{"compound": "a-InGaO (In:Ga = 1:1)", "system": "In atom (bonded to 5 O; 3.86 Å from the defect) at interstitial H (charge +1; as a hydroxyl; nearest metals Ga at 2.4 Å, In at 2.7 Å, Ga at 3.0 Å, Ga at 3.0 Å and In at 3.1 Å)", "method": "HSE06 on r2SCAN geometries", "remark": "such values missed their lab check, which had only other elements; a learned potential made the glass", "quadrupole coupling constant C_Q of ¹¹⁵In [MHz]": -323}
{"compound": "amorphous InGaZnO4 (cooled at 3 K/ps)", "system": "In atom (bonded to 4 O and 1 H; to 5 O without the defect; 2.27 Å from the defect) at an O vacancy holding two H (charge +2; as one H on metal and a hydroxyl; the missing O was bonded to 2 In, 1 Ga and 1 Zn; nearest metals Ga at 1.9 Å, Zn at 2.1 Å, In at 2.3 Å, In at 2.5 Å and Zn at 3.3 Å)", "method": "HSE06 on r2SCAN geometries", "remark": "such values missed their lab check, which had only other elements; a learned potential made the glass", "quadrupole coupling constant C_Q of ¹¹⁵In [MHz]": 337}
{"compound": "amorphous InGaZnO_x (In/Ga/Zn molar ratio 2/1/3)", "system": "In atom (bonded to 6 O; 3.92 Å from the defect) at interstitial H (charge -1; as H on metal; nearest metals Zn at 1.6 Å, Zn at 1.9 Å, Zn at 2.1 Å, Zn at 2.3 Å and Zn at 3.0 Å)", "method": "LAK on r2SCAN geometries", "remark": "such values missed their lab check, which had only other elements; a learned potential made the glass; usually not the lowest form at this charge", "quadrupole coupling constant C_Q of ¹¹⁵In [MHz]": -127}
{"compound": "amorphous InGaZnO_x (In/Ga/Zn molar ratio 3/1/2)", "system": "In atom (bonded to 4 O at 2.04 to 2.14 Å), quenched structure 5, no defects", "method": "LAK on r2SCAN geometries", "remark": "such values missed their lab check, which had only other elements; a learned potential made the glass; the sign means little, as η is near 1", "quadrupole coupling constant C_Q of ¹¹⁵In [MHz]": 284}
{"compound": "amorphous InGaZnO_x (In/Ga/Zn molar ratio 2/1/1)", "system": "In atom (neighbours O at 2.10, 2.14, 2.19 and 2.25 Å; H at 1.83 Å; nearest metal Ga at 3.17 Å; 1.83 Å from the defect) at an O vacancy holding one H (charge +1; as H on metal; the missing O was bonded to 2 In and 1 Ga; nearest metals In at 2.1 Å, In at 2.1 Å, Ga at 2.8 Å, Zn at 3.7 Å and Ga at 3.9 Å)", "method": "r²SCAN", "remark": "such values missed their lab check, which had only other elements; a learned potential made the glass; includes a lasting rearrangement of the glass", "quadrupole coupling constant C_Q of ¹¹⁵In [MHz]": -166, "quadrupolar asymmetry parameter η_Q": 0.38}
{"compound": "a-InZnO (In:Zn = 5:1)", "system": "In atom (bonded to 6 O at 2.13 to 2.31 Å), quenched structure 1, no defects", "method": "r²SCAN", "remark": "such values missed their lab check, which had only other elements; a learned potential made the glass", "quadrupole coupling constant C_Q of ¹¹⁵In [MHz]": -24, "quadrupolar asymmetry parameter η_Q": 0.20}
{"compound": "amorphous InGaZnO_x (In/Ga/Zn molar ratio 4/1/1)", "system": "In atom (with a share of the trapped electrons; neighbours O at 2.09, 2.18, 2.19 and 2.43 Å; nearest metal Zn at 2.64 Å; 1.78 Å from the defect) at an O vacancy holding one H (charge -1; as H on metal; the missing O was bonded to 2 In, 1 Ga and 1 Zn; nearest metals Zn at 1.8 Å, In at 1.8 Å, Zn at 2.5 Å, In at 2.7 Å and In at 3.5 Å)", "method": "LAK on r2SCAN geometries", "remark": "such values missed their lab check, which had only other elements; a learned potential made the glass; it may ionize in a larger cell; metals trap two of the electrons, and in HSE06 such forms are almost never as stable as charge +1", "quadrupole coupling constant C_Q of ¹¹⁵In [MHz]": -268, "quadrupolar asymmetry parameter η_Q": 0.69}
{"compound": "a-InGaO (In:Ga = 3:1)", "system": "In atom (bonded to 6 O at 2.09 to 2.39 Å), quenched structure 1, no defects", "method": "r2SCAN with semicore states", "remark": "such values missed their lab check, which had only other elements; a learned potential made the glass", "quadrupole coupling constant C_Q of ¹¹⁵In [MHz]": 332}
{"compound": "amorphous InGaZnO_x (In/Ga/Zn molar ratio 1/3/2)", "system": "In atom (bonded to 6 O; 3.47 Å from the defect) at an O vacancy holding one H (charge +1; as H on metal; the missing O was bonded to 2 Ga and 1 Zn; nearest metals Ga at 1.7 Å, Zn at 1.9 Å, Ga at 2.1 Å, Ga at 2.9 Å and In at 3.5 Å)", "method": "r²SCAN", "remark": "such values missed their lab check, which had only other elements; a learned potential made the glass", "quadrupole coupling constant C_Q of ¹¹⁵In [MHz]": 306, "quadrupolar asymmetry parameter η_Q": 0.74}
{"compound": "a-InGaO (In:Ga = 2:1)", "system": "In atom (bonded to 5 O and 1 H; to 6 O without the defect; 1.97 Å from the defect) at an O vacancy holding one H (charge +1; as H on metal; the missing O was bonded to 2 In and 1 Ga; nearest metals In at 1.9 Å, In at 2.1 Å, Ga at 2.6 Å, Ga at 3.1 Å and Ga at 3.3 Å)", "method": "HSE06 on r2SCAN geometries", "remark": "such values missed their lab check, which had only other elements; a learned potential made the glass; the sign means little, as η is near 1", "quadrupole coupling constant C_Q of ¹¹⁵In [MHz]": 206}
{"compound": "amorphous InGaZnO_x (In/Ga/Zn molar ratio 10/1/1)", "system": "In atom (bonded to 5 O; 2.14 Å from the defect) at an O vacancy (charge +2; the missing O was bonded to 4 In; nearest metals In at 2.1 Å, In at 2.4 Å, In at 2.6 Å, In at 2.6 Å and Zn at 3.4 Å)", "method": "r²SCAN", "remark": "such values missed their lab check, which had only other elements; a learned potential made the glass", "quadrupole coupling constant C_Q of ¹¹⁵In [MHz]": 192, "quadrupolar asymmetry parameter η_Q": 0.10}
{"compound": "a-InZnO (In:Zn = 2:1)", "system": "In atom (bonded to 5 O; 2.84 Å from the defect) at an O vacancy holding one H (charge +1; as H on metal; the missing O was bonded to 3 In; nearest metals In at 2.0 Å, In at 2.1 Å, In at 2.8 Å, In at 3.3 Å and In at 3.7 Å)", "method": "LAK on r2SCAN geometries", "remark": "such values missed their lab check, which had only other elements; a learned potential made the glass", "quadrupole coupling constant C_Q of ¹¹⁵In [MHz]": 303}
{"compound": "amorphous InGaZnO_x (In/Ga/Zn molar ratio 4/2/3)", "system": "In atom (bonded to 5 O at 2.05 to 2.25 Å), quenched structure 1, no defects", "method": "r²SCAN", "remark": "such values missed their lab check, which had only other elements; a learned potential made the glass", "quadrupole coupling constant C_Q of ¹¹⁵In [MHz]": -218, "quadrupolar asymmetry parameter η_Q": 0.47}
{"compound": "a-In2O3", "system": "In atom (bonded to 5 O at 2.09 to 2.16 Å), quenched structure 3, no defects", "method": "r²SCAN", "remark": "such values missed their lab check, which had only other elements; a learned potential made the glass; the sign means little, as η is near 1", "quadrupole coupling constant C_Q of ¹¹⁵In [MHz]": -187, "quadrupolar asymmetry parameter η_Q": 0.95}
{"compound": "amorphous InGaZnO_x (In/Ga/Zn molar ratio 3/1/1)", "system": "In atom (neighbours O at 2.07, 2.07, 2.12, 2.16 and 2.23 Å; nearest metal In at 3.07 Å; 2.5 Å from the defect) at an O vacancy (charge +2; the missing O was bonded to 2 In, 1 Ga and 1 Zn; nearest metals Zn at 2.1 Å, In at 2.5 Å, In at 2.5 Å, Ga at 2.7 Å and In at 3.5 Å)", "method": "r²SCAN", "remark": "such values missed their lab check, which had only other elements; a learned potential made the glass; includes a lasting rearrangement of the glass", "quadrupole coupling constant C_Q of ¹¹⁵In [MHz]": 245, "quadrupolar asymmetry parameter η_Q": 0.19}
{"compound": "amorphous InGaZnO_x (In/Ga/Zn molar ratio 1/1/4)", "system": "In atom (bonded to 5 O; 3.93 Å from the defect) at interstitial H (charge -1; as H on metal; nearest metals Ga at 1.6 Å, Zn at 2.6 Å, Zn at 2.9 Å, Zn at 3.0 Å and Zn at 3.0 Å)", "method": "LAK on r2SCAN geometries", "remark": "such values missed their lab check, which had only other elements; a learned potential made the glass; usually not the lowest form at this charge; the sign means little, as η is near 1", "quadrupole coupling constant C_Q of ¹¹⁵In [MHz]": 245}
{"compound": "amorphous In-Ga-Zn oxide (In:Ga:Zn = 1:2:1)", "system": "In atom (bonded to 5 O at 2.08 to 2.28 Å), defect-free, quenched sample 1", "method": "r2SCAN with semicore states", "remark": "such values missed their lab check, which had only other elements; a learned potential made the glass", "quadrupole coupling constant C_Q of ¹¹⁵In [MHz]": 241}
{"compound": "amorphous In-Ga-Zn oxide (In:Ga:Zn = 2:2:1)", "system": "In atom (bonded to 5 O at 2.05 to 2.27 Å), defect-free, quenched sample 6", "method": "LAK on r2SCAN geometries", "remark": "such values missed their lab check, which had only other elements; a learned potential made the glass; the sign means little, as η is near 1", "quadrupole coupling constant C_Q of ¹¹⁵In [MHz]": -156}
{"compound": "amorphous InGaZnO_x (In/Ga/Zn molar ratio 2/1/2)", "system": "In atom (bonded to 6 O at 2.08 to 2.40 Å), quenched structure 1, no defects", "method": "HSE06 on r2SCAN geometries", "remark": "such values missed their lab check, which had only other elements; a learned potential made the glass", "quadrupole coupling constant C_Q of ¹¹⁵In [MHz]": 251}
{"compound": "a-InZnO (In:Zn = 1:1)", "system": "In atom (bonded to 5 O and 1 H; to 6 O without the defect; 2.44 Å from the defect) at an O vacancy holding one H (charge +1; as H on metal; the missing O was bonded to 3 In and 1 Zn; nearest metals In at 2.0 Å, In at 2.3 Å, In at 2.5 Å, Zn at 2.6 Å and Zn at 2.6 Å)", "method": "r²SCAN", "remark": "such values missed their lab check, which had only other elements; a learned potential made the glass", "quadrupole coupling constant C_Q of ¹¹⁵In [MHz]": -356, "quadrupolar asymmetry parameter η_Q": 0.48}